DFT results

Calculations on an O–Ge defect pair (O_C–Ge_C) in C (Fd-3m, no. 227) (Cs-symmetric defect, net charge 0) with HSE06 at r2SCAN's lattice yield a mean separation of the defect's oxygen atom from 2 neighbouring carbon atoms of 1.401 angstrom.